Calculated properties

Task: estimate the r2SCAN result for Rb2ZrI6O18 in R-3, No. 148.
Answer: per-atom electron population of the occupied O(2p) states 4.9 and O 2p-band center vs. VBM (occupied states) -2.19 eV

Task: estimate the r2SCAN+U result for MnSrTl2F6 in Pmmn, No. 59.
Answer: μ0M 0.32 T

Q: What does HSE06 give for CaNi2O4 in I41/amd?
A: The computed energy gap is 1.99 eV.

Task: estimate the r2SCAN+rVV10 result for Al2Cu2Bi2S3Cl8 in P63/m, No. 176.
Answer: E_above_hull 8 meV/atom, atomisation energy per atom 3.58 eV per atom, crystal density 3.86 g/cm³ and heat of formation with spin-orbit effects included -1.167 eV per atom

Task: estimate the r2SCAN+U result for TiCrLaBaO6 in F-43m, No. 216.
Answer: average atomic basin volume of barium from Bader analysis 19.4 Å3, average atomic basin volume of lanthanum from Bader analysis 18.3 Å3, average atomic basin volume of chromium from Bader analysis 7.3 Å3, average atomic basin volume of titanium from Bader analysis 6.6 Å3 and average atomic basin volume of oxygen from Bader analysis 11.8 Å3

Q: What does r2SCAN+rVV10 give for BiLaSb in Cmcm, No. 63?
A: The wavelength of the dip in R(λ) is 670 nm and the reflectivity at the dip wavelength is 48 %.

Q: What does r2SCAN+U give for Fe2(SeO3)3·H2O in P21/c, No. 14?
A: The energy offset ΔE to the next same-spin valence band is 0.00 eV.

Task: estimate the r2SCAN result for ZnRuMg2 in Imm2, No. 44.
Answer: volume-normalised absorption cross-section of a small spherical particle in water over 400–700 nm 14 μm²/μm³ and volume-normalised absorption cross-section of a small spherical particle in water over 700–1350 nm 6.8 μm²/μm³